DFT results

crystal, system, method, remark, calculated pre-kick E_gap of the slab [eV]
Si(110):H (1 H per top Si) + 1.6 HCl/nm², "recoil ejection of Cl from the surface, outermost Cl atom with 1 Cl-Si bond to the surface, recoil along the outward surface normal, 1.25 nm² cell, 0 K", r²SCAN, on a coarse k-mesh that may miss the band edges, 2.14
H/Si0.5Ge0.5(100)-(2×1) at a coverage of 1 H per dimer atom, "recoil ejection of H from the surface, H on top of the slab with 1 H-Ge bond to the surface, kicked 50° off the outward normal along a random unobstructed azimuth, 1.22 nm² lateral cell, 0 K", r²SCAN, on a coarse k-mesh that may miss the band edges, 1.71
"reconstructed amorphous Si3N4 with NH2 and NH, plus 0.9 HCl per nm²", "recoil ejection of Cl from the surface, Cl bonded to 1 surface Si atom and 0.42 Å lower than the highest atom, initial velocity along the outward normal, 1.16 nm² supercell, T = 0 K", r²SCAN, a learned potential made the glass; on a coarse k-mesh that may miss the band edges, 4.18